First-principles data

Crystal, Space group, Method, Calculated direct band gap [eV]
HfSnS2Se2, P-3m1, rSCAN, 1.384
Ag2P2O7, C2/m, HSE06, 0.767
Al6P3AsSb2, P3m1, r2SCAN0, 2.243
CsKZn2P2, P-3m1, HSE06, 1.513